Relaxed structures from a DFT study of an Al vacancy near the interface of Al2O3 on Al0.25Ga0.75N(0001)

They can include metastable forms and reference structures, such as a clean host or a free molecule. Learned potentials proposed many of the starting structures, and made any amorphous part.

A periodic cell (Al70Ga56H4N75O79, charge +1), relaxed in HSE06:
284
Lattice="11.4785 0 0 -0.4415 11.47 0 -0.3357 -0.4538 23.5157" pbc="T T T"
N 3.489 0.889 0.015
N 5.573 3.182 0.038
N 2.528 4.002 0.116
N 10.944 4.799 0.113
N 7.837 5.5 0.068
N 0.798 10.094 0.064
N 0.353 1.687 0.202
N 8.719 2.403 0.153
N 4.709 6.294 0.203
N 6.917 8.597 0.188
N 6.531 0.165 0.312
N 1.734 7.088 0.274
N 10.037 7.85 0.324
N 3.946 9.331 0.252
N 9.113 10.925 0.328
Al 5.173 1.462 0.717
Ga 2.181 2.183 0.711
Ga 10.471 3.011 0.74
Ga 7.342 3.724 0.675
Ga 2.565 10.624 0.746
Ga 4.319 4.469 0.756
Ga 1.219 5.262 0.784
Ga 9.564 6.007 0.796
Ga 6.534 6.769 0.775
Al 3.484 7.577 0.841
Ga 0.352 8.354 0.843
Ga 10.954 11.342 0.799
Al 8.276 0.721 0.867
Ga 8.662 9.096 0.891
Al 5.661 9.839 0.856
N 8.231 0.685 2.747
N 5.169 1.399 2.664
N 2.149 2.175 2.697
N 10.508 2.977 2.704
N 7.386 3.735 2.679
N 4.313 4.497 2.718
N 1.235 5.314 2.74
N 6.516 6.805 2.735
N 3.393 7.565 2.731
N 5.654 9.895 2.746
N 2.549 10.669 2.709
N 10.943 11.376 2.75
N 9.6 6.024 2.754
N 0.386 8.31 2.788
N 8.717 9.094 2.81
Al 6.495 0.186 3.327
Al 3.444 0.929 3.31
Ga 0.36 1.704 3.323
Ga 8.715 2.48 3.32
Ga 5.63 3.198 3.306
Ga 2.546 3.992 3.313
Ga 10.945 4.767 3.345
Ga 7.824 5.509 3.346
Ga 4.748 6.29 3.34
Ga 3.864 9.369 3.337
Al 1.677 7.051 3.363
Ga 10.062 7.814 3.371
Ga 6.947 8.583 3.396
Ga 0.81 10.115 3.374
Ga 9.149 10.893 3.368
N 6.518 0.181 5.235
N 3.41 0.889 5.229
N 0.31 1.732 5.318
N 8.761 2.478 5.28
N 5.634 3.218 5.273
N 2.541 3.996 5.267
N 10.926 4.731 5.306
N 7.808 5.548 5.308
N 4.792 6.321 5.304
N 1.662 7.042 5.269
N 10.032 7.849 5.33
N 3.837 9.389 5.295
N 0.828 10.129 5.324
N 9.16 10.847 5.325
N 6.985 8.567 5.353
Al 10.484 2.983 5.845
Ga 11.383 -0.079 5.888
Ga 8.28 0.686 5.905
Ga 5.174 1.431 5.883
Ga 2.111 2.201 5.855
Ga 7.404 3.739 5.9
Ga 4.315 4.516 5.872
Ga 1.218 5.26 5.926
Ga 9.599 6.038 5.905
Al 6.528 6.811 5.898
Ga 3.427 7.585 5.903
Ga 0.345 8.332 5.923
Al 8.729 9.093 5.919
Ga 5.629 9.87 5.901
Al 2.55 10.632 5.908
N 10.279 3.123 7.731
N 5.169 1.444 7.845
N 2.353 2.306 7.792
N 4.278 4.518 7.823
N 6.534 6.813 7.792
N 8.74 9.101 7.825
N 2.566 10.601 7.824
N 10.912 11.155 7.823
N 8.278 0.708 7.88
N 7.413 3.711 7.864
N 1.246 5.23 7.919
N 9.608 6.034 7.857
N 3.432 7.624 7.864
N 0.349 8.305 7.882
N 5.583 9.877 7.857
Ga 5.609 3.241 8.435
Ga 4.766 6.315 8.412
Ga 6.951 8.616 8.436
Ga 6.496 0.183 8.501
Ga 3.432 0.879 8.529
Al 8.677 2.443 8.478
Al 2.593 4.042 8.497
Ga 10.914 4.779 8.523
Ga 7.835 5.53 8.463
Ga 1.685 7.055 8.505
Ga 10.052 7.809 8.506
Al 3.863 9.371 8.466
Ga 9.138 10.881 8.531
Ga 0.85 10.053 8.57
N 8.771 2.466 10.348
N 4.766 6.278 10.334
N 5.595 3.269 10.373
N 2.644 3.979 10.396
N 7.808 5.539 10.415
N 6.931 8.699 10.372
N 3.848 9.415 10.365
N 6.46 0.205 10.464
N 3.364 0.887 10.485
N 10.873 4.698 10.48
N 1.693 7.024 10.479
N 10.06 7.761 10.455
N 0.848 10.036 10.522
N 9.209 10.88 10.466
N 0.289 1.654 10.942
Ga 7.39 3.726 10.923
Ga 1.23 5.203 10.911
Ga 5.132 1.512 11.038
Al 4.386 4.566 10.997
Ga 6.498 6.869 10.965
Ga 3.495 7.597 10.978
Ga 8.733 9.093 11.017
Al 5.588 9.907 10.997
Ga 8.274 0.685 11.081
Ga 2.144 2.243 11.128
Al 10.398 2.979 11.105
Al 2.553 10.594 11.131
Ga 9.526 6.021 11.186
Ga 0.338 8.235 11.166
Ga -0.527 11.201 11.275
H 8.305 0.708 12.616
O 7.327 3.366 12.746
O 1.158 4.994 12.728
O 6.601 7.353 12.725
O 5.322 9.914 12.734
O 4.73 2.018 12.848
O 4.734 4.757 12.759
O 3.881 7.482 12.776
O 9.07 8.944 12.832
O 10.373 3.017 12.91
O 2.583 10.78 12.918
O 1.896 2.459 13.028
O 9.004 6.105 13.017
O -0.243 10.663 13.041
O 0.24 7.852 13.056
Al 5.69 3.376 13.641
Al 8.154 7.637 13.572
Al 0.496 3.591 13.704
Al 5.327 8.3 13.706
Al 8.716 2.853 13.8
Al 4.005 6.044 13.803
Al 0.85 6.366 13.809
Al 4.158 10.741 13.855
Al 3.334 2.149 14.019
Al 10.57 9.147 13.994
Al 1.144 11.118 14.226
O 8.704 1.261 14.63
O -0.354 5.33 14.599
O 2.426 6.159 14.657
O 5.556 0.406 14.823
Al 9.344 5.702 14.814
O 6.977 8.56 14.76
O 4.186 3.506 14.864
O 5.117 6.783 14.915
O 4.252 9.307 14.878
O 3.12 0.655 15.001
O 9.622 7.598 14.993
O 0.455 0.782 15.081
O 6.741 2.904 15.07
O 9.038 3.957 15.083
O 0.755 9.613 15.148
O 9.482 10.183 15.138
Al 10.18 0.435 15.278
Al 7.062 1.07 15.448
O 0.855 3.345 15.423
O 7.532 5.854 15.531
Al 8.01 9.54 15.858
Al 6.52 7.236 16.017
Al 7.513 4.141 16.201
Al -0.111 4.738 16.348
Al 4.532 0.746 16.373
Al 2.373 6.343 16.43
O 7.272 11.005 16.421
Al 0.557 1.925 16.575
Al 4.361 3.848 16.61
Al 4.04 9.026 16.57
O 2.532 8.09 16.746
O 10.318 1.29 16.787
O 9.757 5.69 16.823
O 0.747 6.154 16.85
Al 0.997 9.082 16.797
Al 9.654 7.468 16.931
O 6.166 1.341 17.039
O 7.994 8.162 16.982
O 3.819 2.252 17.142
O 5.941 4.41 17.235
O 5.32 7.941 17.229
O 3.272 5.1 17.297
O 10.809 8.772 17.32
O 3.966 10.656 17.309
O -0.199 3.414 17.569
O 8.498 3.707 17.684
Al 7.168 0.29 17.944
O 1.515 1.326 18.012
Al 9.618 2.388 17.964
O 1.57 9.797 18.372
Al 9.083 5.245 18.575
O 8.494 1.106 18.654
Al 3.261 2.229 18.822
O 9.726 7.102 18.87
Al 5.069 7.583 18.953
Al 10.284 9.217 18.99
Al 1.526 -0.09 19.11
Al 5.89 4.547 19.062
O 5.905 10.71 19.099
O 2.105 3.589 19.229
O 8.685 10.019 19.221
Al 4.088 10.566 19.226
O -0.63 10.925 19.192
Al 2.928 5.216 19.253
O 4.648 5.92 19.305
O 3.744 8.729 19.272
Al 0.279 3.359 19.35
O 1.682 6.559 19.356
O 3.399 0.52 19.477
O 10.557 2.062 19.491
O 4.782 3.196 19.529
O 10.644 4.839 19.515
Al 1.947 8.361 19.535
Al 9.848 0.393 19.572
O 7.526 5.123 19.581
Al -0.183 6.572 19.704
Al 7.109 9.607 19.733
O 6.494 8.017 19.813
O 0.118 8.425 19.963
O 1.585 -0.35 21.023
O 6.706 2 21.223
O 0.541 3.524 21.228
O 3.041 5.04 21.177
O 3.983 10.528 21.195
O 9.283 0.528 21.295
O 3.402 2.2 21.426
Al 5.218 2.854 21.415
O 5.786 4.677 21.42
O 2.046 8.583 21.351
Al 3.181 0.373 21.545
O 8.924 3.767 21.478
Al 7.582 5.046 21.514
O 10.81 6.289 21.464
O 7.231 9.674 21.502
O 8.011 6.843 21.61
O 4.82 7.556 21.599
O 10.018 9.198 21.622
Al 0.472 9.516 21.629
Al 2.237 3.554 21.744
Al 10.583 4.466 21.705
Al 8.322 2.039 21.769
Al 6.619 7.992 21.756
Al 4.464 5.812 21.85
Al 3.668 8.919 21.901
Al 9.621 7.461 22.012
Al 8.742 10.394 22.023
H 0.01 1.211 22.698
H 6.22 -0.313 22.803
H 1.371 6.665 22.771

A periodic cell (Al70Ga56H4N75O79, charge +1, net moment 4 μB), relaxed in HSE06:
284
Lattice="11.4785 0 0 -0.4415 11.47 0 -0.3357 -0.4538 23.5157" pbc="T T T"
N 3.488 0.889 0.014
N 5.573 3.182 0.037
N 2.528 4.002 0.116
N 10.944 4.799 0.112
N 7.836 5.5 0.067
N 0.798 10.094 0.064
N 0.353 1.687 0.202
N 8.719 2.404 0.152
N 4.709 6.294 0.203
N 6.917 8.597 0.187
N 6.53 0.165 0.311
N 1.734 7.088 0.273
N 10.037 7.85 0.324
N 3.946 9.331 0.252
N 9.113 10.925 0.328
Al 5.172 1.462 0.716
Ga 2.181 2.183 0.711
Ga 10.471 3.011 0.74
Ga 7.342 3.725 0.675
Ga 2.565 10.624 0.746
Ga 4.319 4.469 0.755
Ga 1.219 5.262 0.784
Ga 9.564 6.007 0.796
Ga 6.534 6.769 0.775
Al 3.484 7.577 0.84
Ga 0.352 8.354 0.843
Ga 10.953 11.343 0.799
Al 8.276 0.721 0.867
Ga 8.662 9.096 0.89
Al 5.661 9.839 0.856
N 8.23 0.685 2.746
N 5.169 1.399 2.664
N 2.149 2.175 2.697
N 10.508 2.977 2.704
N 7.386 3.736 2.678
N 4.313 4.497 2.717
N 1.235 5.314 2.739
N 6.516 6.805 2.734
N 3.393 7.565 2.731
N 5.654 9.895 2.745
N 2.549 10.669 2.708
N 9.6 6.025 2.753
N 0.386 8.309 2.787
N 8.717 9.094 2.809
N 10.943 11.376 2.75
Al 6.495 0.186 3.326
Al 3.444 0.928 3.309
Ga 0.36 1.704 3.323
Ga 8.715 2.48 3.319
Ga 5.63 3.199 3.306
Ga 2.546 3.992 3.312
Ga 10.945 4.767 3.344
Ga 7.824 5.509 3.345
Ga 4.748 6.29 3.34
Ga 3.864 9.369 3.336
Al 1.678 7.051 3.362
Ga 10.062 7.814 3.37
Ga 6.946 8.583 3.395
Ga 0.81 10.114 3.373
Ga 9.149 10.893 3.367
N 6.518 0.181 5.234
N 3.41 0.888 5.227
N 0.31 1.732 5.321
N 8.761 2.478 5.279
N 5.633 3.217 5.273
N 2.541 3.996 5.266
N 10.925 4.732 5.305
N 7.808 5.548 5.307
N 4.792 6.321 5.304
N 1.662 7.041 5.268
N 10.032 7.85 5.329
N 3.837 9.389 5.295
N 0.829 10.127 5.322
N 9.159 10.846 5.324
N 6.985 8.567 5.352
Al 10.482 2.984 5.845
Ga 11.383 -0.081 5.887
Ga 8.28 0.687 5.905
Ga 5.174 1.431 5.883
Ga 2.113 2.201 5.854
Ga 7.403 3.739 5.9
Ga 4.315 4.516 5.872
Ga 1.218 5.259 5.925
Ga 9.599 6.038 5.905
Al 6.527 6.811 5.898
Ga 3.427 7.585 5.903
Ga 0.345 8.332 5.923
Al 8.729 9.093 5.918
Ga 5.629 9.87 5.901
Al 2.55 10.631 5.907
N 10.272 3.129 7.729
N 5.171 1.444 7.845
N 2.36 2.306 7.79
N 4.277 4.519 7.823
N 6.533 6.813 7.792
N 8.74 9.101 7.825
N 2.567 10.6 7.824
N 10.912 11.145 7.819
N 8.279 0.709 7.88
N 7.411 3.712 7.863
N 1.245 5.228 7.919
N 9.607 6.036 7.857
N 3.432 7.623 7.864
N 0.35 8.302 7.882
N 5.583 9.877 7.856
Ga 5.608 3.241 8.435
Ga 4.766 6.315 8.412
Ga 6.951 8.616 8.436
Ga 6.497 0.183 8.501
Ga 3.433 0.878 8.529
Al 8.674 2.445 8.478
Al 2.593 4.042 8.496
Ga 10.912 4.78 8.524
Ga 7.835 5.531 8.463
Ga 1.686 7.054 8.505
Ga 10.052 7.809 8.506
Al 3.863 9.371 8.466
Ga 9.138 10.881 8.53
Ga 0.851 10.05 8.569
N 8.771 2.466 10.348
N 4.765 6.278 10.334
N 5.594 3.27 10.373
N 2.643 3.979 10.396
N 7.808 5.54 10.415
N 6.931 8.7 10.372
N 3.848 9.415 10.365
N 6.46 0.205 10.463
N 3.364 0.888 10.485
N 10.873 4.699 10.481
N 1.693 7.024 10.479
N 10.059 7.761 10.455
N 0.847 10.036 10.522
N 9.209 10.881 10.466
N 0.288 1.655 10.948
Ga 7.39 3.726 10.923
Ga 1.23 5.203 10.911
Ga 5.131 1.512 11.038
Al 4.386 4.566 10.997
Ga 6.498 6.869 10.965
Ga 3.495 7.598 10.978
Ga 8.733 9.094 11.016
Al 5.587 9.907 10.997
Ga 8.274 0.685 11.081
Ga 2.143 2.243 11.13
Al 10.397 2.98 11.107
Al 2.552 10.594 11.131
Ga 9.526 6.022 11.187
Ga 0.338 8.235 11.166
Ga -0.527 11.201 11.276
H 8.305 0.708 12.616
O 7.326 3.367 12.746
O 1.157 4.994 12.728
O 6.601 7.354 12.725
O 5.321 9.915 12.734
O 4.73 2.019 12.848
O 4.733 4.757 12.759
O 3.881 7.482 12.776
O 9.07 8.944 12.832
O 10.371 3.019 12.912
O 2.583 10.781 12.918
O 1.896 2.46 13.03
O 9.003 6.106 13.018
O -0.243 10.663 13.042
O 0.24 7.852 13.056
Al 5.69 3.376 13.641
Al 8.154 7.638 13.572
Al 0.495 3.591 13.705
Al 5.327 8.301 13.706
Al 8.714 2.855 13.802
Al 4.004 6.045 13.803
Al 0.849 6.367 13.809
Al 4.158 10.742 13.855
Al 3.334 2.15 14.02
Al 10.57 9.148 13.994
Al 1.144 11.118 14.226
O 8.703 1.262 14.63
O -0.355 5.331 14.599
O 2.426 6.159 14.657
O 5.556 0.407 14.823
Al 9.344 5.703 14.814
O 6.976 8.561 14.76
O 4.186 3.506 14.865
O 5.116 6.784 14.914
O 4.251 9.308 14.878
O 3.12 0.656 15.002
O 9.622 7.598 14.993
O 0.455 0.783 15.08
O 6.742 2.904 15.07
O 9.038 3.958 15.085
O 0.755 9.613 15.148
O 9.482 10.184 15.139
Al 10.18 0.435 15.277
Al 7.061 1.07 15.448
O 0.855 3.345 15.424
O 7.532 5.854 15.531
Al 8.009 9.54 15.858
Al 6.519 7.237 16.017
Al 7.512 4.142 16.202
Al -0.112 4.739 16.348
Al 4.532 0.746 16.373
Al 2.372 6.343 16.43
O 7.271 11.006 16.421
Al 0.557 1.926 16.575
Al 4.361 3.848 16.61
Al 4.04 9.026 16.57
O 2.532 8.09 16.746
O 10.318 1.29 16.787
O 9.757 5.691 16.824
Al 0.997 9.083 16.797
O 0.747 6.154 16.85
Al 9.654 7.468 16.931
O 6.165 1.342 17.039
O 7.994 8.162 16.982
O 3.819 2.252 17.143
O 5.941 4.41 17.235
O 5.319 7.941 17.229
O 3.272 5.101 17.297
O 10.809 8.772 17.32
O 3.966 10.656 17.309
O -0.2 3.414 17.57
O 8.498 3.708 17.684
Al 7.168 0.291 17.944
O 1.514 1.326 18.013
Al 9.618 2.388 17.964
O 1.57 9.797 18.372
Al 9.083 5.245 18.575
O 8.494 1.107 18.654
Al 3.262 2.23 18.823
O 9.726 7.103 18.871
Al 5.069 7.583 18.953
Al 10.284 9.217 18.99
Al 1.526 -0.09 19.109
Al 5.89 4.547 19.062
O 5.905 10.71 19.098
O 2.105 3.589 19.229
O 8.685 10.02 19.221
Al 4.088 10.567 19.226
O -0.63 10.926 19.192
Al 2.927 5.217 19.253
O 4.648 5.92 19.305
O 3.744 8.73 19.272
Al 0.279 3.36 19.35
O 1.682 6.559 19.356
O 3.399 0.52 19.477
O 10.556 2.062 19.491
O 4.782 3.196 19.529
O 10.643 4.839 19.515
Al 1.947 8.362 19.535
Al 9.848 0.393 19.572
O 7.526 5.124 19.581
Al -0.183 6.573 19.704
Al 7.109 9.607 19.732
O 6.494 8.017 19.813
O 0.118 8.425 19.963
O 1.584 -0.35 21.023
O 6.706 2.001 21.223
O 0.541 3.524 21.228
O 3.04 5.041 21.176
O 3.982 10.528 21.195
O 9.283 0.528 21.295
O 3.401 2.201 21.425
Al 5.218 2.854 21.416
O 5.786 4.678 21.42
O 2.046 8.583 21.351
Al 3.181 0.373 21.545
O 8.924 3.767 21.478
Al 7.582 5.046 21.514
O 10.81 6.29 21.464
O 7.23 9.675 21.502
O 8.011 6.843 21.609
O 4.819 7.556 21.599
O 10.018 9.198 21.622
Al 0.472 9.516 21.628
Al 2.237 3.554 21.744
Al 10.583 4.466 21.705
Al 8.322 2.039 21.768
Al 4.464 5.813 21.85
Al 6.619 7.992 21.756
Al 3.668 8.92 21.9
Al 9.621 7.461 22.012
Al 8.742 10.395 22.023
H 0.01 1.211 22.698
H 6.22 -0.313 22.803
H 1.371 6.664 22.77

A periodic cell (Al70Ga56H4N75O79, net moment 3 μB), relaxed in HSE06:
284
Lattice="11.4785 0 0 -0.4415 11.47 0 -0.3357 -0.4538 23.5157" pbc="T T T"
N 3.49 0.888 0.013
N 5.575 3.182 0.035
N 8.72 2.401 0.15
N 2.529 4.002 0.116
N 10.947 4.798 0.111
N 7.84 5.498 0.067
N 0.799 10.093 0.061
N 0.355 1.685 0.197
N 4.711 6.294 0.204
N 6.919 8.596 0.187
N 6.533 0.165 0.313
N 1.735 7.087 0.276
N 10.039 7.848 0.323
N 3.948 9.331 0.252
N 9.113 10.924 0.326
Al 5.174 1.461 0.722
Ga 2.181 2.182 0.718
Ga 10.473 3.01 0.745
Ga 7.346 3.722 0.686
Ga 4.32 4.467 0.762
Ga 1.219 5.26 0.795
Ga 9.568 6.004 0.806
Ga 6.537 6.767 0.782
Al 3.486 7.576 0.846
Ga 0.353 8.353 0.849
Ga 2.566 10.625 0.752
Ga 10.954 11.343 0.803
Al 8.279 0.721 0.875
Ga 8.665 9.095 0.896
Al 5.664 9.839 0.861
N 8.234 0.685 2.749
N 5.171 1.398 2.664
N 2.151 2.174 2.693
N 10.51 2.976 2.696
N 7.392 3.731 2.682
N 4.316 4.496 2.719
N 1.235 5.311 2.744
N 6.52 6.802 2.736
N 3.395 7.564 2.733
N 5.657 9.894 2.747
N 2.55 10.669 2.709
N 10.944 11.374 2.745
N 9.605 6.019 2.758
N 0.388 8.309 2.788
N 8.72 9.091 2.811
Al 6.499 0.187 3.334
Al 3.444 0.931 3.318
Ga 0.358 1.706 3.338
Ga 8.729 2.479 3.345
Ga 5.636 3.198 3.317
Ga 2.547 3.989 3.323
Ga 4.751 6.288 3.349
Ga 3.865 9.369 3.344
Ga 10.946 4.754 3.371
Ga 7.829 5.505 3.358
Al 1.678 7.048 3.37
Ga 10.064 7.809 3.382
Ga 6.95 8.582 3.404
Ga 0.809 10.117 3.382
Ga 9.153 10.893 3.378
N 6.519 0.181 5.237
N 3.411 0.89 5.23
N 0.312 1.731 5.301
N 8.775 2.476 5.292
N 5.64 3.217 5.277
N 2.544 3.994 5.27
N 10.93 4.72 5.319
N 7.811 5.545 5.312
N 4.795 6.32 5.307
N 1.664 7.042 5.271
N 10.033 7.846 5.334
N 3.839 9.389 5.297
N 0.829 10.13 5.325
N 9.163 10.845 5.328
N 6.987 8.566 5.356
Ga 11.386 -0.065 5.904
Ga 8.286 0.691 5.918
Ga 5.173 1.432 5.891
Ga 2.099 2.199 5.872
Ga 7.419 3.731 5.921
Ga 4.316 4.512 5.882
Ga 1.216 5.257 5.939
Ga 9.608 6.027 5.926
Al 6.532 6.808 5.907
Ga 3.427 7.584 5.91
Ga 0.346 8.335 5.931
Al 8.734 9.094 5.929
Ga 5.632 9.872 5.909
Al 2.55 10.634 5.912
Al 10.497 2.971 5.963
N 5.166 1.444 7.849
N 2.339 2.302 7.795
N 10.383 3.021 7.796
N 4.274 4.518 7.829
N 6.533 6.813 7.797
N 8.741 9.107 7.831
N 2.569 10.601 7.825
N 10.919 11.168 7.825
N 8.276 0.714 7.884
N 7.41 3.706 7.875
N 1.246 5.238 7.922
N 9.615 6.04 7.867
N 3.431 7.626 7.868
N 0.35 8.312 7.886
N 5.583 9.88 7.861
Ga 5.616 3.242 8.435
Ga 4.765 6.312 8.411
Ga 6.955 8.618 8.435
Ga 6.505 0.195 8.5
Ga 3.421 0.886 8.524
Al 8.765 2.465 8.454
Al 2.578 4.034 8.488
Ga 10.894 4.693 8.49
Ga 7.846 5.522 8.458
Ga 1.677 7.05 8.503
Ga 10.052 7.804 8.504
Al 3.863 9.374 8.466
Ga 9.148 10.9 8.522
Ga 0.846 10.065 8.565
N 4.761 6.28 10.335
N 8.76 2.472 10.35
N 5.588 3.272 10.378
N 2.638 3.984 10.393
N 7.803 5.541 10.416
N 6.929 8.7 10.374
N 3.847 9.416 10.367
N 6.457 0.206 10.466
N 3.363 0.889 10.484
N 10.864 4.707 10.479
N 1.69 7.026 10.481
N 10.056 7.768 10.457
N 0.848 10.039 10.522
N 9.207 10.884 10.464
N 0.289 1.657 10.924
Ga 7.39 3.722 10.913
Ga 1.214 5.203 10.895
Ga 5.129 1.514 11.031
Al 4.377 4.566 10.99
Ga 6.497 6.868 10.957
Ga 3.489 7.597 10.973
Ga 8.733 9.101 11.006
Al 5.587 9.91 10.992
Ga 8.274 0.698 11.069
Ga 2.131 2.244 11.104
Al 10.405 2.975 11.066
Al 2.551 10.598 11.126
Ga 9.529 6.017 11.169
Ga 0.335 8.24 11.155
Ga -0.527 11.214 11.256
H 8.3 0.715 12.608
O 1.155 4.993 12.724
O 6.591 7.35 12.723
O 5.321 9.911 12.732
O 7.325 3.375 12.751
O 4.724 4.757 12.758
O 3.872 7.482 12.777
O 9.062 8.952 12.83
O 4.736 2.015 12.852
O 10.378 3.016 12.896
O 2.583 10.786 12.919
O 1.898 2.455 13.022
O 8.999 6.114 13.014
O -0.246 10.67 13.034
O 0.235 7.86 13.056
Al 5.69 3.381 13.633
Al 8.147 7.641 13.557
Al 0.503 3.576 13.681
Al 5.318 8.297 13.697
Al 8.734 2.858 13.773
Al 3.994 6.042 13.8
Al 0.842 6.367 13.795
Al 4.16 10.74 13.848
Al 3.336 2.152 14.009
Al 10.564 9.155 13.976
Al 1.141 11.124 14.215
O 8.7 1.275 14.63
O -0.361 5.351 14.604
O 2.415 6.162 14.657
O 5.554 0.401 14.824
Al 9.336 5.708 14.8
O 6.97 8.559 14.757
O 4.173 3.513 14.862
O 5.107 6.781 14.915
O 4.246 9.306 14.874
O 3.116 0.666 15.005
O 9.611 7.605 14.995
O 0.451 0.788 15.072
O 6.717 2.908 15.08
O 9.029 3.961 15.07
O 0.759 9.625 15.148
O 9.481 10.188 15.132
Al 10.176 0.44 15.267
Al 7.056 1.08 15.442
O 0.839 3.348 15.411
O 7.526 5.855 15.535
Al 8.009 9.539 15.847
Al 6.513 7.238 16.01
Al 7.509 4.141 16.193
Al -0.12 4.738 16.338
Al 4.526 0.746 16.367
Al 2.363 6.339 16.428
O 7.273 11.006 16.413
Al 0.554 1.926 16.565
Al 4.362 3.85 16.604
Al 4.034 9.024 16.564
O 2.525 8.088 16.746
O 10.317 1.285 16.784
O 9.75 5.693 16.825
Al 0.996 9.091 16.793
O 0.746 6.137 16.873
Al 9.648 7.471 16.922
O 6.162 1.336 17.04
O 7.99 8.168 16.982
O 3.822 2.255 17.145
O 5.939 4.412 17.239
O 5.315 7.942 17.226
O 3.275 5.103 17.295
O 10.81 8.77 17.317
O 3.961 10.654 17.306
O -0.204 3.411 17.562
O 8.497 3.704 17.677
Al 7.169 0.284 17.936
O 1.51 1.324 18.005
Al 9.617 2.385 17.958
O 1.57 9.799 18.372
O 8.493 1.103 18.649
Al 9.082 5.244 18.568
Al 3.268 2.233 18.825
O 9.725 7.11 18.871
Al 5.068 7.583 18.95
Al 10.281 9.209 18.989
Al 1.524 -0.088 19.106
Al 5.89 4.547 19.063
O 5.904 10.706 19.093
O 2.105 3.589 19.221
Al 2.928 5.217 19.25
O 8.683 10.018 19.218
Al 4.085 10.566 19.221
O -0.632 10.922 19.191
Al 0.277 3.361 19.343
O 4.649 5.92 19.304
O 3.743 8.729 19.268
O 1.685 6.56 19.361
O 3.398 0.521 19.473
O 10.556 2.061 19.487
O 4.784 3.197 19.532
O 10.643 4.84 19.505
Al 1.947 8.362 19.534
Al 9.846 0.391 19.569
O 7.528 5.122 19.579
Al -0.183 6.572 19.698
Al 7.108 9.604 19.73
O 6.492 8.015 19.811
O 0.12 8.424 19.961
O 1.584 -0.349 21.02
O 6.708 2.003 21.218
O 0.543 3.527 21.221
O 3.043 5.038 21.175
O 3.981 10.528 21.191
O 9.282 0.526 21.291
O 2.047 8.586 21.349
O 3.4 2.2 21.423
Al 5.221 2.855 21.424
O 5.788 4.68 21.419
Al 3.181 0.373 21.549
O 8.927 3.766 21.476
Al 7.584 5.045 21.519
O 10.809 6.287 21.459
O 7.23 9.673 21.499
O 8.012 6.843 21.607
O 4.819 7.556 21.598
O 10.017 9.196 21.618
Al 0.473 9.517 21.63
Al 2.236 3.554 21.749
Al 10.585 4.465 21.711
Al 8.323 2.039 21.772
Al 6.619 7.991 21.759
Al 4.465 5.812 21.854
Al 3.669 8.92 21.904
Al 9.622 7.459 22.014
Al 8.742 10.393 22.024
H 0.014 1.209 22.693
H 6.223 -0.313 22.805
H 1.372 6.662 22.773
